* bare β-Ga2O3(010), Mo atom (bonded to 2 O and 2 Cl, and to 2 O of the surface) of intact adsorbed MoO2Cl2, coverage 0.73 per nm²: PBEsol ΔSCF on r2SCAN+rVV10 geometries (remark: its lab check passed, but had no case like this; the surface is metastable, as it has a lower form; its calibration, in a metal, may not carry over; at best metastable, as a reacted form is lower; less sure, as electrons probably drifted into a level that the hole pulls down; functionals disagree widely; less sure for a transition metal in a compound) Mo 3d5/2 binding energy (referenced to the vacuum level of the adsorbate-free surface, calibrated to one measured line) 237.77 eV
* (101) face of alpha-cristobalite SiO<sub>2</sub> carrying 4.9 hydroxyls per square nanometre as single silanols, Mo atom (in C4H13MoN2O; bonded to 2 N and O, and to O of the surface) of the adsorbed product of the step O-Mo(NMe2)3* + H2O → O-Mo(NMe2)2(OH)* + HNMe2 (earlier: Mo(NMe2)4 binds at O-H and loses NMe2 as HNMe2), surface coverage 0.61 nm⁻²: PBEsol ΔSCF on r2SCAN+rVV10 geometries (remark: its lab check passed, but had no case like this; not fully relaxed in its magnetic state; its calibration, in a metal, may not carry over; the product may have lower forms; less sure for a transition metal in a compound) Mo 3d5/2 binding energy (referenced to the vacuum level of the adsorbate-free surface, calibrated to one measured line) 234.77 eV
* pristine Mo(110), surface Mo atom (bonded to H and 10 Mo; level with the adsorbate-free surface's top heavy atom; one of 2 alike) beside reacted AlH3(NMe3) (split into C3H11AlN (on Mo) and H (on Mo)), surface coverage 0.89 nm⁻²: PBEsol ΔSCF on r2SCAN+rVV10 geometries (remark: its lab check passed, but had no case like this; other products may be lower) E<sub>B</sub>(Mo 3d5/2) (E<sub>F</sub> = 0, calibrated to one experimental line) 227.71 eV, Mo 3d5/2 CLS relative to the substrate component -0.19 eV